{"compound": "BaZrO3", "space_group": "Imma", "system": "Bi substituting for Zr, 1 in 8", "method": "DFT-LDA", "remark": "doubtful: it includes the strain energy of another functional's geometry", "substitution energy [eV]": 8.9}